DFT-PBEsol gives KH2SI (Pmma) a hole effective mass (harmonic mean over directions) of 1.065 mₑ, a polycrystalline shear modulus in the Voigt-Reuss-Hill approximation of 3.59 GPa, a polycrystalline Young's modulus (Hill) of 9.60 GPa, an isotropic Poisson ratio (VRH) of 0.338 and an aggregate compressional wave velocity V$_{P}$ of 2.526 km/s.